compound	symmetry	system	functional	result
Sc3AsSe2	C2/m	(010) surface, 5.7 Å film	DFT-PBEsol	density of states within about 0.2 eV of the Fermi energy 0.403 states/eV per atom
Sc₃Te₂S₂	C2/m	(010) surface, slab thickness = 9.4 Å	hybrid DFT (HSE06)	density of states within about 0.2 eV of the Fermi energy 0.338 states/eV per atom
Ru6Pt	R-3m	(10-11) surface, 9.3 Å film	DFT-PBEsol	density of states within about 0.2 eV of the Fermi energy 1.399 states/eV per atom
MgSnP	-	(10-11) film, about 8 Å thick (on the ordered crystal's own axes), with Ge for the outermost Sn	SCAN+rVV10	density of states within about 0.2 eV of the Fermi energy 0.423 states/eV per atom
TiHf₂NbC₄	R3m	-	r²SCAN+SOC	density of states within about 0.2 eV of the Fermi energy 0.225 states/eV per atom
CrIr	Cmmm	-	DFT (r2SCAN)	density of states within about 0.2 eV of the Fermi energy 0.924 states/eV per atom; ⟨v_F⟩ 2.955 10⁵ m/s
SrNiAl₂	R3m	(11-20) surface, slab thickness = 6.3 Å	vdW-DF3-opt1	density of states within about 0.2 eV of the Fermi energy 0.803 states/eV per atom
Co₃Pt₄Cu	P4/mmm	(110) surface, slab thickness = 5.7 Å	r²SCAN+rVV10	density of states within about 0.2 eV of the Fermi energy 0.750 states/eV per atom; spin polarisation in the vicinity of the Fermi level -54.81 %; largest atomic spin magnetic moment 2.298 μB